Calculated properties

Compound & Space group & Functional & K_0 [GPa] \\
\hline
La8RhIrPt2 & P2/m, monoclinic & r²SCAN & 26 \\
Hf3Zr3FeTe2 & P-62m & r²SCAN & 121 \\
Mg3RhPd2 & P-3m1, trigonal & r²SCAN & 114 \\
YCoB5O10 & P2_1/c, monoclinic & r²SCAN+U & 163 \\
Sc4Pt2Ga & R-3m & r²SCAN & 108 \\
ErPdAs & Pnma, orthorhombic & r²SCAN & 120 \\
Y4Fe3Al16 & P4/mmm, tetragonal & r²SCAN & 88 \\
Ag3Zn5 & Cmmm, orthorhombic & r²SCAN & 105 \\
TiVCP & P-3m1, trigonal & r²SCAN & 215 \\
YCuZnIn & F-43m & r²SCAN & 85 \\
CeMgNi4 & F-43m, cubic & r²SCAN & 138 \\
Sc4Rh2CuAu & R-3m & r²SCAN & 126 \\
TiV4Mo5 & P4/mmm & r²SCAN & 221 \\
BaMg2RhIn & P4/mmm, tetragonal & r²SCAN & 51 \\
V6Mo5Ru & Immm & r²SCAN & 245 \\
Sc2MgPd4Ga & P4/mmm, tetragonal & r²SCAN & 125 \\
Ca2CoPt3Si4 & P-4m2 & r²SCAN & 131 \\
NaNiFeF6 & P-31c, trigonal & r²SCAN+U & 48 \\
Tb6Mn23 & Fm-3m & r²SCAN & 67 \\
Ba6Ge2ON & Fm-3m & r²SCAN+rVV10 & 42 \\
Y5Ge4 & Cmce, orthorhombic & r²SCAN & 75 \\
Y5SiSe5 & C2/m & r²SCAN+rVV10 & 67 \\
GeVTe6 & C2/m & r²SCAN+rVV10 & 25 \\
Ti6In2Si & P-62m, hexagonal & r²SCAN & 105 \\